DFT results

| compound | space group | system | theory | result |
|---|---|---|---|---|
| InGaP2 | P3m1 | +1.5% biaxial strain in the (0001) plane | vdW-DF | strain energy 4.490 meV per atom; mean in-plane stress σ_∥ (positive = tensile) 1.829 GPa |
| LiPb2O6I | Fm-3m, cubic | - | DFT-PBE | lattice parameter a 8.081 Å; crystal density 8.110 g/cm3; mean nearest-neighbor separation 2.118 Å; min. O–1NN distance 1.903 Å; d_max from O to its first coordination shell 2.137 Å |